Simulation summary

PBEsol on HSE06 geometries run on α-quartz silica, P substitutional on Si, charge 0, spin 1/2, about C2 symmetry, nucleus: O with 1 P at 1.59 Å and 1 Si at 1.63 Å, 1.59 Å from the atom with the most spin, mean of 2 alike (remark: this charge is never the stable one) finished: a_iso(¹⁷O) = -24.4 MHz, anisotropic ¹⁷O hyperfine coupling constant b (A∥ = a + 2b) = -4.47 MHz, ¹⁷O CQ = -7.35 MHz, integrated spin magnetization in the atom's Voronoi volume = 0.029 electrons
rev-vdW-DF2 run on adlayer of Cp on Si-terminated MnP-type RhSi(011) (axes b < a < c), slab area 1.58 × 10⁻¹⁴ cm² per cell finished: work function at a coverage of 2.5 per nm² = 4.30 eV, average Bader charge per adsorbate at a coverage of 2.5 nm⁻² = -0.87 e, work function at a coverage of 3.2 per nm² = 4.40 eV, average Bader charge per adsorbate at a coverage of 3.2 nm⁻² = -0.70 e, work function at a coverage of 3.8 per nm² = 4.44 eV, average Bader charge per adsorbate at a coverage of 3.8 nm⁻² = -0.68 e
optB88-vdW//rev-vdW-DF2 run on loss of one Br atom from adsorbed AlBr3 to the Al/Sc-terminated Al3Sc(111) surface, leaving AlBr2* and Br* (remark: the same calculation in rev-vdW-DF2 missed its lab check) finished: activation energy from the adsorbed reactant = 0.10 eV, ETS − E(gas-phase reactant) = -1.98 eV
PBEsol ΔSCF on r2SCAN+rVV10 geometries run on pristine Ir(111), Al atom (bonded to 2 C and Cl, and to 3 Ir of the surface) of intact adsorbed AlMe2Cl, surface concentration Γ = 0.98 nm⁻² (remark: its lab check passed, but had no case like this; partly dissociated, with a bond stretched by over 18%; its calibration, in a metal, may not carry over) finished: Al 2p3/2 core-level binding energy relative to EF (calibrated against one experimental peak) = 72.87 eV